{"formula": "ZrSiO4", "sg": "I41/amd", "case": "F on O's site, net spin 0 μB at charge +1 and 1 μB at charge 0", "xc": "HISS", "remark": "one charge is never the lowest (negative U)", "mass-weighted atomic displacement between the relaxed +1 and 0 charge states [amu^½ Å]": 1.76, "largest single-atom relaxation between charge states +1 and 0 [Å]": 0.22}
{"formula": "4H-SiC(000-1)–H (one H per topmost C) after F substitution at 6.1 sites per nm²", "case": "removal of one surface atom as CF4(g), 0.98 nm² slab cell", "xc": "HSE06//r²SCAN+rVV10", "remark": "not checked against measurements; a rebuilt layer, which a real surface needn't reach; an upper bound; on the hexagonally stacked one of this polytype's two terraces", "removal energy at the easiest site found, with any ligands taken from the surface [eV]": 14.09}